Simulation summary

CHCHCCHCH* + O* → CHCHCCHC* + OH* step on the (100) surface of Rh / r²SCAN+rVV10//rev-vdW-DF2 (remark: not checked against measurements) / ΔE of reaction with adsorbates at infinite separation 0.33 eV